Computed values

Formula; Symmetry; System; Method; Remark; Result
trigonal Ga6N5P; P31m; -; r2SCAN+rVV10; -; conduction-band effective mass 0.17 m₀
SiBr4; I-42m; at 4 GPa; HSE06+D3; -; theoretical Eg^dir 5.306 eV
orthorhombic Al2SSe2; Imm2; -; r2SCAN; -; ΔHf -1.08 eV per atom
MgLa2Zn; Fm-3m; -; HSE06; -; "DOS near EF (about ±0.2 eV) 0.811 states/eV per atom; mean magnitude of the group velocity on the Fermi surface 3.919 10⁵ m/s; modulus of rigidity (Hill average) 22.44 GPa; VRH-averaged elastic modulus E 56.59 GPa; elastic tensor component C11 54.77 GPa; elastic tensor component C12 31.78 GPa"
tetragonal Y5Ga intermetallic; P4/mmm; -; PBEsol; -; resistivity ρ at 300 K 80.2 micro-ohm cm
BaAlSiF; P4/nmm; -; HSE06; -; ΔHf -1.73 eV per atom
hexagonal Ba3Sr3B2P2O6; P-6m2; -; GW (G₀W₀@HSE06); -; theoretical energy band gap 3.39 eV
tetragonal LaPdGe2Si; I4mm; biaxially strained by +2% in the (100) plane; LDA; doubtful; elastic strain energy 6.007 meV atom⁻¹